r2SCAN predicts that potassium titanium hydride (K2TiH6) (P-62m) (lattice fixed to that of K2HfH6) has an average nearest-neighbour interatomic distance of 2.079 Å and a ⟨d⟩ from the Ti site to its 9 NNs of 1.938 Å.

r2SCAN+rVV10 gives ordered MoS0.5Se1.5 (C2/m) (lattice fixed to that of Zr2SSe3) an average nearest-neighbour interatomic distance of 2.517 Å and a ⟨d⟩ from the Mo site to its 6 NNs of 2.599 Å.

r2SCAN gives the Hf-Mn-Au compound HfMnAu4 (C2/m) (strained +4.5% in shear between [010] and [100]) an average nearest-neighbour interatomic distance of 2.785 Å, a d_min(Mn–first shell) of 2.760 Å and a longest Mn–X distance (X = first-shell neighbor) of 2.943 Å.

r2SCAN gives Ca2O2Cl3 (C2/m) (-3% uniaxial strain along [100], other dimensions held) an average nearest-neighbour interatomic distance of 2.228 Å.

r2SCAN predicts that GaCaGeH (P3m1) (lattice fixed to that of CaAlGeH) has an average nearest-neighbour interatomic distance of 2.085 Å and a mean first-shell distance ⟨R⟩ for the Ga site of 1.719 Å.

r2SCAN predicts that lithium bismuth sulfide (LiBiS2) (R-3m) (+1.5% equibiaxial strain in (0001), other strain components zero) has an average nearest-neighbour interatomic distance of 2.787 Å, a d_min(S–first shell) of 2.770 Å and a longest S–X distance (X = first-shell neighbor) of 2.840 Å.

r2SCAN predicts that coesite (SiO2) (C2/c) (+2.4% equibiaxial strain in (100), other strain components zero) has an average nearest-neighbour interatomic distance of 1.624 Å, a d_min(Si–first shell) of 1.622 Å and a longest Si–X distance (X = first-shell neighbor) of 1.632 Å.

HSE06 predicts that magnesium silver indium telluride (MgAgInTe3) (Cm) (lattice fixed to that of MgAgGaTe3) has an average nearest-neighbour interatomic distance of 2.726 Å and a ⟨d⟩ from the In site to its 4 NNs of 2.768 Å.

HSE06 gives RbZnAs (P4/nmm) (on the lattice of KZnAs) an average nearest-neighbour interatomic distance of 2.848 Å and a ⟨d⟩ from the Rb site to its 9 NNs of 3.463 Å.

r2SCAN predicts that calcium copper oxide (Ca2CuO3) (Immm) (uniaxial strain ∥ [100]: -3%, transverse dimensions constant) has an average nearest-neighbour interatomic distance of 2.045 Å, a d_min(Cu–first shell) of 1.892 Å and a longest Cu–X distance (X = first-shell neighbor) of 1.934 Å.

r2SCAN gives CuAl5 (Pmmm) (on the lattice of AgAl5) an average nearest-neighbour interatomic distance of 2.755 Å and a ⟨d⟩ from the Cu site to its 12 NNs of 2.796 Å.

r2SCAN gives In4B2As3Sb3 (P3m1) an average nearest-neighbour interatomic distance of 2.472 Å, a lattice parameter a of 4.198 Å, a unit-cell edge length c of 21.02 Å and a ⟨d⟩ from the In site to its 4 NNs of 2.704 Å.

r2SCAN predicts that cobalt boride (CoB) (P63/mmc) (lattice fixed to that of PtB) has an average nearest-neighbour interatomic distance of 2.088 Å and a ⟨d⟩ from the Co site to its 6 NNs of 2.333 Å.

PBEsol predicts that CaCuO2 (C2/m) (on the lattice of CaAuO2) has an average nearest-neighbour interatomic distance of 2.019 Å and a mean first-shell distance ⟨R⟩ for the Cu site of 1.897 Å.

r2SCAN predicts that the Mo-Ni compound MoNi (Pmma) (strained +4.5% in shear between [001] and [100]) has an average nearest-neighbour interatomic distance of 2.549 Å, a d_min(Ni–first shell) of 2.506 Å and a longest Ni–X distance (X = first-shell neighbor) of 2.738 Å.

HSE06 predicts that LaAgOS (Cmme) (on the lattice of LaAuOS) has an average nearest-neighbour interatomic distance of 2.387 Å and a ⟨d⟩ from the Ag site to its 2 NNs of 2.394 Å.